At the PBEsol level, a sheet of SnBiSbTe4 shows an electron affinity χ of 4.24 eV.
According to PBE, a sheet of BiSbS3 (uniaxial ΔL/L_0 = -1.5% along the in-plane direction orthogonal to a shortest lattice vector) (remark: doubtful) has an electron affinity χ of 5.21 eV.
According to PBEsol+D3, a sheet of BiSbTe3 (remark: doubtful) has an electron affinity χ of 4.33 eV.
At the PW91 level, a sheet of SnPbSSe (-0.75% biaxial strain in its plane) (remark: doubtful) shows an electron affinity χ of 3.33 eV.